First-principles data

compound	space group	theory	result
Ag<sub>2</sub>Ba<sub>3</sub>As<sub>4</sub>	C2/m	r2SCAN+rVV10	solar absorptance of an opaque sample 60 %; visible light transmittance of a 10 nm film 43 %; width of the hyperbolic region 0.00 eV; absorptive part ε<sub>2</sub> of the interband dielectric function averaged from 800 to 2500 nm 15
SnMgSr	P4/nmm	DFT-r2SCAN	solar absorptance of an opaque sample 53 %; visible light transmittance of a 10 nm film 13 %; width of the hyperbolic region 0.00 eV; absorptive part ε<sub>2</sub> of the interband dielectric function averaged from 800 to 2500 nm 3.4
TiRu<sub>2</sub>Ge	P4/mmm	DFT-r2SCAN	solar absorptance of an opaque sample 46 %; visible light transmittance of a 10 nm film 15 %; width of the hyperbolic region 0.00 eV; absorptive part ε<sub>2</sub> of the interband dielectric function averaged from 800 to 2500 nm 19
BaAg2SiTe4	I222	r2SCAN+rVV10	solar absorptance of an opaque sample 70 %; visible light transmittance of a 10 nm film 54 %; width of the hyperbolic region 0.00 eV; absorptive part ε<sub>2</sub> of the interband dielectric function averaged from 800 to 2500 nm 0.35
SnBaGe	P6<sub>3</sub>/mmc	DFT-r2SCAN	solar absorptance of an opaque sample 53 %; visible light transmittance of a 10 nm film 23 %; width of the hyperbolic region 0.00 eV; absorptive part ε<sub>2</sub> of the interband dielectric function averaged from 800 to 2500 nm 14
InCa<sub>3</sub>As<sub>2</sub>N	Immm	DFT-r2SCAN	solar absorptance of an opaque sample 67 %; visible light transmittance of a 10 nm film 54 %; width of the hyperbolic region 0.00 eV; absorptive part ε<sub>2</sub> of the interband dielectric function averaged from 800 to 2500 nm 3.6
PtGaO4	I41md	DFT-r2SCAN	solar absorptance of an opaque sample 74 %; visible light transmittance of a 10 nm film 82 %; width of the hyperbolic region 0.00 eV; absorptive part ε<sub>2</sub> of the interband dielectric function averaged from 800 to 2500 nm 11
CuInS2	R3m	DFT-r2SCAN	solar absorptance of an opaque sample 75 %; visible light transmittance of a 10 nm film 64 %; width of the hyperbolic region 0.00 eV; absorptive part ε<sub>2</sub> of the interband dielectric function averaged from 800 to 2500 nm 2.6
Pb2Sn3Se6	C2/m	r2SCAN+rVV10	solar absorptance of an opaque sample 57 %; visible light transmittance of a 10 nm film 24 %; width of the hyperbolic region 0.00 eV; absorptive part ε<sub>2</sub> of the interband dielectric function averaged from 800 to 2500 nm 9.1
RbCoH3	P63/mmc	DFT-r2SCAN	solar absorptance of an opaque sample 74 %; visible light transmittance of a 10 nm film 92 %; width of the hyperbolic region 1.55 eV; absorptive part ε<sub>2</sub> of the interband dielectric function averaged from 800 to 2500 nm 0.23
NiTeF<sub>2</sub>	R-3m	r2SCAN+U+rVV10	solar absorptance of an opaque sample 40 %; visible light transmittance of a 10 nm film 62 %; width of the hyperbolic region 2.15 eV; absorptive part ε<sub>2</sub> of the interband dielectric function averaged from 800 to 2500 nm 0.00
InPd<sub>6</sub>Ba<sub>2</sub>Sb	R-3m	DFT-r2SCAN	solar absorptance of an opaque sample 48 %; visible light transmittance of a 10 nm film 30 %; width of the hyperbolic region 0.00 eV; absorptive part ε<sub>2</sub> of the interband dielectric function averaged from 800 to 2500 nm 30
Sc<sub>2</sub>Eu<sub>2</sub>Ge<sub>2</sub>O	I4/mmm	DFT-r2SCAN	solar absorptance of an opaque sample 58 %; visible light transmittance of a 10 nm film 37 %; width of the hyperbolic region 0.00 eV; absorptive part ε<sub>2</sub> of the interband dielectric function averaged from 800 to 2500 nm 18
CrYB<sub>4</sub>	Pbam	DFT-r2SCAN	solar absorptance of an opaque sample 51 %; visible light transmittance of a 10 nm film 23 %; width of the hyperbolic region 0.00 eV; absorptive part ε<sub>2</sub> of the interband dielectric function averaged from 800 to 2500 nm 23
SrSbAs	Pm	r2SCAN+rVV10	solar absorptance of an opaque sample 58 %; visible light transmittance of a 10 nm film 33 %; width of the hyperbolic region 0.00 eV; absorptive part ε<sub>2</sub> of the interband dielectric function averaged from 800 to 2500 nm 8.4
osmium ditelluride (OsTe<sub>2</sub>)	Pa-3	DFT-r2SCAN	solar absorptance of an opaque sample 58 %; visible light transmittance of a 10 nm film 26 %; absorptive part ε<sub>2</sub> of the interband dielectric function averaged from 800 to 2500 nm 1.2
BiRu<sub>2</sub>Sc	Fm-3m	DFT-r2SCAN	solar absorptance of an opaque sample 48 %; visible light transmittance of a 10 nm film 18 %; absorptive part ε<sub>2</sub> of the interband dielectric function averaged from 800 to 2500 nm 18
SnHgCuAgS<sub>4</sub>	I-4	DFT-r2SCAN	solar absorptance of an opaque sample 73 %; visible light transmittance of a 10 nm film 62 %; width of the hyperbolic region 0.00 eV; absorptive part ε<sub>2</sub> of the interband dielectric function averaged from 800 to 2500 nm 3.3
Ba6Sn2Ge	P-62m	DFT-r2SCAN	solar absorptance of an opaque sample 54 %; visible light transmittance of a 10 nm film 32 %; width of the hyperbolic region 0.00 eV; absorptive part ε<sub>2</sub> of the interband dielectric function averaged from 800 to 2500 nm 12
EuCd2P2	P-3m1	DFT-r2SCAN	solar absorptance of an opaque sample 66 %; visible light transmittance of a 10 nm film 48 %; width of the hyperbolic region 0.00 eV; absorptive part ε<sub>2</sub> of the interband dielectric function averaged from 800 to 2500 nm 5.9
AgCd2GaSe2S2	Pm	r2SCAN+rVV10	solar absorptance of an opaque sample 78 %; visible light transmittance of a 10 nm film 74 %; width of the hyperbolic region 0.00 eV; absorptive part ε<sub>2</sub> of the interband dielectric function averaged from 800 to 2500 nm 1.4
Yb<sub>3</sub>Li<sub>4</sub>Ge<sub>2</sub>N<sub>6</sub>	C2/m	DFT-r2SCAN	solar absorptance of an opaque sample 78 %; visible light transmittance of a 10 nm film 80 %; width of the hyperbolic region 0.00 eV; absorptive part ε<sub>2</sub> of the interband dielectric function averaged from 800 to 2500 nm 5.9
La<sub>4</sub>GeSb<sub>2</sub>Se	P2/m	r2SCAN+rVV10	solar absorptance of an opaque sample 63 %; visible light transmittance of a 10 nm film 45 %; width of the hyperbolic region 0.00 eV; absorptive part ε<sub>2</sub> of the interband dielectric function averaged from 800 to 2500 nm 14
LaPTe	Pnma	r2SCAN+rVV10	solar absorptance of an opaque sample 63 %; visible light transmittance of a 10 nm film 37 %; width of the hyperbolic region 0.00 eV; absorptive part ε<sub>2</sub> of the interband dielectric function averaged from 800 to 2500 nm 4.9